First-principles data

Crystal	Space group	Theory	Remark	Energy difference ΔE with respect to the Pna21 ordered configuration [meV/atom]
zinc tin nitride ZnSnN2	Pm, monoclinic	HSE06	doubtful: it includes the strain energy of another functional's geometry	109.0
lithium gallium sulfide LiGaS2	Cm, monoclinic	PBE	doubtful: it includes the strain energy of another functional's geometry	120.5